Computed values

Cs$_{3}$PdCl$_{5}$ [P4/mbm] by r2SCAN+rVV10 → nearest neighbours (Pd–Cl) 2.31 Å, nearest neighbours (Cs–Cl) 3.32 Å
HfTiSi4 [Amm2] by r2SCAN → nearest neighbours (Si–Si) 2.38 Å, nearest neighbours (Ti–Si) 2.61 Å, nearest neighbours (Hf–Si) 2.67 Å
Co$_{2}$Rh$_{9}$Zn [P4/mmm] by r2SCAN → nearest neighbours (Co–Rh) 2.61 Å, nearest neighbours (Rh–Rh) 2.64 Å, nearest neighbours (Rh–Zn) 2.66 Å
C$_{7}$H$_{9}$NO [P2$_{1}$/c] by r2SCAN+rVV10 → nearest neighbours (H–N) 1.02 Å, nearest neighbours (H–O) 1.02 Å, nearest neighbours (C–H) 1.08 Å, nearest neighbours (C–O) 1.37 Å, nearest neighbours (C–C) 1.39 Å